the (0001) HfSnS$_{3}$ surface in R$\bar{3}$, rhombohedral was studied in r2SCAN, where its surface energy γ equals 0.06 J m-2.
The (100) surface of Sc4SiPS2 in I4/mmm was studied in PBEsol, where its surface energy γ equals 0.78 J m-2.
The (01-12) surface of La3Cu3BiAs3 in R3c was studied in r2SCAN, where its surface energy γ equals 0.93 J m-2.
the (11$\bar{2}$3) Tl$_{3}$AsSe$_{3}$ surface in R3m, rhombohedral was studied in r2SCAN+rVV10, where its surface energy γ equals 0.30 J m-2.